pristine Pt(111), surface Pt atom (bonded to 9 Pt, and to N of the adsorbate; 0.1 Å above the adsorbate-free surface's top heavy atom; one of 2 alike) beside reacted SiH(NMe2)3 (split into C6H18N3Si (on Pt) and H (on Pt)), adsorption density 0.94 nm⁻² by RPBE ΔSCF on r2SCAN+rVV10 geometries (remark: its lab check passed, but had no case like this; other products may be lower) -> Pt 4f7/2 binding energy (referenced to the Fermi level, calibrated to one measured line) 71.26 eV, Pt 4f7/2 binding energy shift relative to the substrate peak 0.20 eV